Simulation summary

Calculations on a primary knock-on boron atom in boron nitride (F-43m) (bonded to 4 N, 184-atom cell at 0 K, kicked along [0.34 0.92 -1], 49° from pointing at a bonded neighbour, on a line that passes 0.6 Å from the B atom 2.5 Å ahead, one trajectory after a recoil of 74 eV) with HSE06 on r²SCAN geometries (remark: not checked against measurements) yield a total formation energy of the relaxed residual defects of 14.42 eV.
Calculations on an O atom (bonded to 4 Zn; 3.41 Å from the defect) at interstitial H (charge +1; as a hydroxyl; nearest metals Zn at 2.4 Å, Zn at 2.4 Å, Zn at 2.5 Å, Zn at 2.6 Å and Zn at 2.8 Å) in gallium zinc oxide (amorphous, 1 Ga per 5 Zn) with LAK on r²SCAN geometries (remark: such values missed their lab check; a learned potential made the glass; includes a lasting rearrangement of the glass; the sign means little, as η is near 1) yield an electric quadrupole coupling constant C_Q of the O-17 nucleus of -2.04 MHz.
Calculations on one Zn adatom on H/Ge(100)-(2×1) with H–Ge–Ge–H dimers with transition-state theory on r²SCAN+rVV10 (remark: this method missed its lab check on barriers) yield a rate constant k_hop(25 °C) per path, easiest direction of 1.4e+09 s⁻¹, a rate constant k_hop(100 °C) per path, easiest direction of 6.5e+09 s⁻¹, a rate constant k_hop(250 °C) per path, easiest direction of 3.6e+10 s⁻¹ and a rate constant k_hop(400 °C) per path, easiest direction of 9.2e+10 s⁻¹.
Calculations on one rhenium atom on an unsupported 1H-WSe2 monolayer with two neighbouring columns of selenium removed with rev-vdW-DF2 on r²SCAN+rVV10 geometries (remark: not checked against measurements; leaving the opening costs more; at its deepest site the atom has taken the place of one W, which it pushed off) yield a trans-sheet penetration energy barrier measured from the deepest adsorption or binding site of 0.76 eV.
Calculations on an O atom (neighbours Ga at 1.82 Å (which has 4 O), Ga at 1.86 Å (5 O), Ga at 2.10 Å (5 O); 2.21 Å from the defect) at an O vacancy (charge +2; the missing O was bonded to 3 Ga; nearest metals Ga at 2.0 Å, Ga at 2.0 Å, Ga at 2.3 Å, Ga at 2.8 Å and Ga at 3.0 Å) in indium gallium oxide (amorphous, 1 In per 5 Ga) with r²SCAN with half a core hole (remark: such values missed their lab check; a learned potential made the glass) yield a chemical shift of the O K absorption edge onset vs. the same atom with the defect absent of -0.69 eV and an E_centroid(with defect) − E_centroid(without defect) for the same atom's O K-edge absorption of -0.66 eV.
With r²SCAN+rVV10, we obtain for the etch step *OH + *OH → *O + H2O(g) (H2O forming from OH and a neighbouring OH; once the site has reacted with 2 HBr) on bare rutile SnO2(110) (1.29 nm² cell) (remark: not checked against measurements; a higher saddle may lie on the way; includes a rearrangement after desorption; sensitive to the slab's thickness; the initial surface may have a lower form) an overall activation barrier including desorption (largest uphill energy difference from any state to a later one) of 2.57 eV.
With r²SCAN+rVV10//rev-vdW-DF2, we obtain for COOH(ads) → CO(ads) + OH(ads) on NiAl(100) with Al termination (remark: the same calculation in rev-vdW-DF2 missed its lab check) an E_TS − E_IS, with the adsorbed reactant as initial state of 0.62 eV.
With HSE06 on r²SCAN geometries, we obtain for a Ga atom (bonded to 4 O; 3.53 Å from the defect) at interstitial H (charge +1; as a hydroxyl; nearest metals Ga at 2.3 Å, Ga at 2.4 Å, In at 2.8 Å, Ga at 3.0 Å and Ga at 3.0 Å) in amorphous In-Ga oxide (In:Ga = 1:2) (remark: such values missed their lab check; a learned potential made the glass; the sign means little, as η is near 1) a quadrupole interaction constant C_Q of the ⁷¹Ga nucleus of 29.1 MHz.